Simulation summary

Aurivillius-phase CaBi2Ta2O9 (space group Cmc21, No. 36), substitutional titanium impurity at the tantalum site (Ti_Ta) by r2SCAN with HSE06 band edges (remark: further charges may be stable) → number of unpaired electrons in the +1 charge state 0.00, number of unpaired electrons in the -1 charge state 0.00, number of unpaired electrons in the -2 charge state 1
Ti2Co2Ir2GaAl (space group P-4m2, No. 115) by DFT (r2SCAN) → closest Ir–Al contact distance 2.59 Å, closest Ti–Ir contact distance 2.59 Å, closest Co–Ga contact distance 2.60 Å, closest Ti–Co contact distance 2.60 Å
BN (space group F-43m, No. 216), carbon-carbon pair (C_B–C_B) by hybrid DFT (HSE06) (remark: some electrons of C_B–C_B(-4) may be the host's own; C_B–C_B(-4) may not be converged) → (4−/0) defect level above the top of the valence band 5.55 eV, (4−/0) defect level below the bottom of the conduction band 0.24 eV
(01-1)-oriented Co2P3O10 surface (space group P-1, No. 2), outermost layer O, subsurface Co2O3 by r2SCAN+U → outward displacement of the outermost O atoms relative to the slab centre -0.06 Å
(10-10)-oriented Hf3Nb2Ga3 surface (space group P63/mcm, No. 193), outermost layer Ga, subsurface Nb by DFT (r2SCAN) → specific surface energy 2.11 J m-2
(001)-oriented SrCoZn2Ga surface (space group P4/mmm, No. 123), outermost layer half a plane of SrGa, subsurface CoZn2 by DFT (r2SCAN) → directionally averaged tensile surface stress 1.6 N/m
RuSbAs (space group Pmn21), (100) surface, ending in half a plane of RuSbAs over RuSbAs by DFT (r2SCAN) → directionally averaged tensile surface stress 0.8 N/m
(010)-oriented Ca3Si8P14 surface (space group P21/c, No. 14), outermost layer 3 P, subsurface 3 Si, from the bulk band edges by hybrid DFT (HSE06) → ionization potential 5.37 eV
Fe3Al2Si3 (space group P-1, No. 2) by r2SCAN with HSE06 band edges → p-type Fermi-level pinning energy relative to the valence band maximum -0.03 eV, n-type Fermi-level limit below the conduction band edge 0.53 eV
(001)-oriented La3AgZn2 surface (space group P4/mmm, No. 123), outermost layer La, subsurface Zn, La and Zn by DFT (r2SCAN) → vacuum work function 2.88 eV
BaSr2FeO5 (space group Immm), (013) surface, ending in O over SrO by DFT (r2SCAN) → vacuum work function 3.76 eV
HgGa2Se2 (space group R-3m), (0001) surface, ending in Se over Ga, from the bulk band edges by r2SCAN+rVV10 → ionization potential 5.38 eV
CsAgO (space group I4/mmm, No. 139), silver-on-cesium antisite defect (Ag_Cs), defect formation energy minimized over growth conditions by r2SCAN+rVV10 with HSE06 band edges (remark: further charges may be stable) → energy of formation for net charge 0 with the electron chemical potential at the VBM 1.47 eV, energy of formation for net charge -1 with the electron chemical potential at the VBM 4.30 eV, energy of formation for net charge -2 with the electron chemical potential at the VBM 7.07 eV
(001)-oriented C24H24Cl6Cu2N4O8 surface (space group P-1, No. 2), outermost layer H (out of CuO2H3), subsurface C, N, H (out of CH), C (out of CCl), N, CH, C, C, C (out of CCl) and H, from the bulk band edges by r2SCAN+rVV10 → ionization potential 5.43 eV
Sr6Te3SeS2 (space group C2/m), (010) surface, ending in Sr2TeS over Sr2TeSe by r2SCAN+rVV10 → theoretical band gap energy at the crystal face 1.89 eV
(110)-oriented Sr3Ir4In4 surface (space group I-43m, No. 217), outermost layer half a plane of Sr, subsurface In by DFT (r2SCAN) → vacuum work function 2.67 eV
Ag2AlBS4 (space group I-4, No. 82), aluminum-site vacancy (V_Al), defect formation energy minimized over growth conditions by r2SCAN with HSE06 band edges → defect formation energy with EF halfway between the VBM and CBM 1.04 eV
(011)-oriented Ba2RhPdIn6 surface (space group Immm, No. 71), outermost layer half a plane of Pd, subsurface Ba by DFT (r2SCAN) → directionally averaged tensile surface stress 0.7 N/m
Ba2TaO4 (space group I4/mmm), (101) surface, ending in half a plane of O over Ba by DFT (r2SCAN) → outward displacement of the outermost O atoms relative to the slab centre -0.15 Å
alpha-quartz SiO2 (space group P3221, No. 154), phosphorus-fluorine pair (P_Si–F_i) by DFT (r2SCAN) (remark: P_Si–F_i(0) is lower with its parts further apart; F_i can rearrange into a lower defect) → association energy for P_Si^{+} + F_i^{-} -> (P_Si-F_i)^{0} (isolated defects minus complex) 1.06 eV
SnO (space group Pmn21, No. 31), substitutional carbon impurity at the oxygen site (C_O) by r2SCAN+rVV10 with HSE06 band edges → (2+/3+) defect level above the top of the valence band 0.23 eV, (2+/3+) defect level below the bottom of the conduction band 1.85 eV, (+/2+) defect level above the top of the valence band 0.52 eV, (+/2+) defect level below the bottom of the conduction band 1.57 eV, (0/+) defect level above the top of the valence band 0.64 eV, (0/+) defect level below the bottom of the conduction band 1.44 eV
(001)-oriented Sr3ZnCoO6 surface (space group C2/c, No. 15), outermost layer O, subsurface Co, from the bulk band edges by hybrid DFT (HSE06) → ionization potential 7.04 eV
calcite-type ScBO3 (space group R-3c), Mg on Sc's site by r2SCAN with HSE06 band edges (remark: further charges may be stable) → (−/0) defect level above the top of the valence band 1.31 eV, (−/0) defect level below the bottom of the conduction band 4.99 eV
(010)-oriented C12H8Cl2FeN4 surface (space group P21/c, No. 14), outermost layer Cl, subsurface Fe, from the bulk band edges by r2SCAN+rVV10 → electron affinity (EA) 4.75 eV